Simulation summary

The point defect Ti_In in zinc-blende InP (in the q = +1 charge state) was studied in HSE06, where its distance from Ti to P (the 4 nearest P) equals 2.42 Å and its stretching force constant between Ti and P (the 4 nearest P) equals 6.6 eV/Å².

the 180° domain wall on (11-20) in wurtzite GaP (the armchair inversion boundary, at +3% biaxial strain across the polar axis) was studied in PBEsol (remark: not checked against measurements; sensitive to the k-mesh), where its wall energy equals 218.1 mJ/m².

Within rev-vdW-DF2, SiClOC(CH3)(CHC(CH3)(O))* on Si-terminated IrSi(011) (b < a < c setting) is found to have a shortest bond from adsorbate O to surface Si of 1.69 Å, a shortest bond from adsorbate C to surface Si of 1.96 Å, a shortest bond from adsorbate Si to surface Ir of 2.33 Å, a longest C-C bond length within the adsorbate of 1.52 Å, a longest C-O bond length within the adsorbate of 1.45 Å and a O-Si bond length within the adsorbate of 1.65 Å.

V_O containing one H in amorphous In_3Ga_1Zn_2O_x (E_F at the CBM, chemical potentials referenced to ½O2 and ½H2) was studied in HISS (remark: a learned potential made the glass; not checked against measurements; some of its traps are shallow in r2SCAN, and may ionise in a larger cell), where its standard deviation over sites of the formation energy (charge -1) equals 0.61 eV.